formula & symmetry & case & theory & remark & result \\
\hline
CsAuS & Cmcm & - & HSE06 & - & calculated band gap 2.76 eV \\
dihafnium nitride & Pnnm & neutral interstitial N, 24-atom simulation cell, N-rich chemical potentials & r2SCAN & doubtful & formation energy -3.26 eV \\
Zr2WVC4 & R3m & (11-20) surface, 4.7 Å film & N12 & - & work function 3.50 eV \\
Al₇As₃Sb₄ & R3m & neutral Sb antisite on the As site (site 3 of 3), supercell size: 42 atoms, reference: pure elements & r2SCAN & - & formation energy 0.58 eV \\
gold difluoride & Cmce & Au-site Zn, site fraction 1/8 & rVV10 & - & substitution energy -3.61 eV \\
Zr2ScRhCu2Al3 & Amm2 & - & vdW-DF3-opt1 & doubtful: the average over energy may be far from the value at the Fermi level itself, and can even change the other way & density of states within about 0.4 eV of the Fermi level 0.792 states/eV per atom \\
Au₆AgIn₂Sb & Cm & In-site Sn (10-fold site), site fraction 1/6 & MACE-MPA-0 (machine-learned potential) & - & substitution energy 0.13 eV \\
K2TaNbO6 & Imm2 & - & PBEsol & - & electron effective mass 0.42 electron masses \\
YScSb₂ & P-3m1 & (10-10) slab, 14.5 Å thick film & PBEsol & - & surface energy 0.93 J/m² \\
Ruddlesden-Popper Ba₂ZrO₄ & I4/mmm & Ba-site Na, site fraction 1/10 & r2SCAN & - & largest spin moment on one atom 0.104 μB \\
ZrAu₂Al & Fm-3m & Zr-site Nb, site fraction 1/8 & HSE06 & - & substitution energy 2.04 eV \\
LiSnBr₃ & P2₁/m & - & HISS & - & calculated smallest direct gap 3.794 eV \\
Ru₂CoNiAl₄ & Cmmm & - & RPA@r2SCAN & - & energy of mixing from RuCoAl2 and RuNiAl2 in the P4/mmm structure -8.585 meV/atom \\
LaIr₂GeSi & I4mm & (100) slab, 4.1 Å thick film & PBEsol & doubtful & work function 4.15 eV \\
SrPd2P4 & I4/mmm & (100) surface, 10.3 Å film & LDA & doubtful & work function 4.51 eV \\
TiTa2W4 & C2/m & - & PBEsol & without LO-TO splitting & highest zone-center phonon 267 cm⁻¹ \\
SrInBF6 & P1 & sheet, 1 layer & vdW-DF & doubtful & hole mass (harmonic mean over directions) 1.905 m_e \\
La₂Fe₂Al₂C & C2/m & (010) slab, 10.5 Å thick film & LDA & - & work function 3.77 eV \\
KHfCl₃ & P6₃/mmc & - & r2SCAN & doubtful & density of states within about 0.4 eV of the Fermi level 0.335 states/eV per atom \\
Ti₄Ni₂P₃ & Amm2 & - & HSEsol & - & calculated band gap 0.00 eV \\
ordered Sn₀.₁Ge₀.₂Si₀.₇ & Imm2 & neutral Si antisite on the Ge site (next to 2 Si and 2 Sn), 50-atom host supercell & HSE06 & - & calculated widest gap near the Fermi level 0.695 eV; calculated gap between filled and empty levels 0.695 eV \\
Rb₄Au₂O & C2/m & (010) slab, 4.3 Å thick film & PBEsol & - & electron affinity 1.04 eV \\
Y₄ZnC₂Bi & P-6m2 & (11-20) slab, 9.1 Å thick film & LDA & - & work function 2.68 eV \\
Y6ScGaN8 & R-3m & neutral N vacancy (site 4 of 4), 48-atom cell, from the pure elements & MACE-MPA-0 (machine-learned potential) & - & formation energy 2.97 eV \\